Calculated properties

When YZr3N4 (space group P63/mmc, hexagonal) is calculated with PET-OMAD-S (machine-learned potential), the VRH shear modulus G is 136.4 GPa, the E_Hill is 338.1 GPa, the C11 is 385.0 GPa, the C12 is 123.2 GPa, the C13 is 137.0 GPa and the C33 is 379.9 GPa.
When SrCa5Te6 (space group C2/m, monoclinic) is calculated with mBJ, the computed band gap is 2.18 eV.
We ran GGA-PBEsol on Sc2O3 (space group R-3c, rhombohedral) and found that its computed band gap is 4.20 eV. In the lab, Sc2O3 (bixbyite, Ia-3) shows a band gap of 6.3 eV.
We ran HISS+SOC on La4IrRh3Au2 (space group Cm, monoclinic) (+1.5% uniaxial strain along [100]) and found that its computed band gap is 0.00 eV.